Calculated properties

Task: estimate the DFT-r2SCAN result for Sc2Mn4Si5 (Ibam).
Answer: scandium 3d occupation number per atom 2.1, occupied Sc 3d band center relative to the Fermi level -2.54 eV, manganese 3d occupation number per atom 5.9, occupied Mn 3d band center relative to the Fermi level -2.47 eV, silicon 3p occupation number per atom 3.1 and occupied Si 3p band center relative to the Fermi level -3.91 eV

Q: What does DFT-r2SCAN give for Sc3Cu4Ga2 (P-3m1)?
A: The gallium 4p occupation number per atom is 3.0 and the occupied Ga 4p band center relative to the Fermi level is -2.87 eV.